Simulation summary

According to RPBE + transition-state theory with r2SCAN vibrations, the copper vacancy on the (100)-oriented surface of C2/m-structured CuAl with both Al and Cu in the terminating layer (ideal cleavage, energetically preferred termination, indexed in the cell with β = 125°) (remark: the same calculation in r2SCAN missed its lab check on pure metals' adatoms; this ideal face wouldn't be stable in equilibrium) has a log10 D_defect (cm²/s) at 300 °C, ∥ [01̄0] of -9.1.